First-principles data

With r²SCAN+SOC, we obtain for a silver-for-strontium substitution in SrGa2Te4 (Cccm) (1 in 4) (remark: doubtful: it includes the strain energy of another functional's geometry) a ΔE_sub of 4.89 eV. With r²SCAN+D3(BJ), we obtain for CaCu2Sb2O4Se2 (C2/m) a mean density of states in a window of roughly ±0.4 eV centred on EF of 0.343 states/eV per atom. Calculations on a sulfur-for-oxygen substitution (5-fold site) in Ba4Ir2O9 (P-3m1) (1 in 18) with DFT (r2SCAN) yield a mean density of states in a window of roughly ±0.4 eV centred on EF of 0.291 states/eV per atom, a near-EF spin polarization of -60.26 %, a M_tot per cell of 8 Bohr magnetons and a maximum spin magnetic moment on a single atom of 0.995 Bohr magnetons. Calculations on a Mg8Au3Bi2(010) slab (Cmmm) (14.6 Å film) with hybrid DFT (HSE06) yield a mean density of states in a window of roughly ±0.2 eV centred on EF of 0.303 states/eV per atom.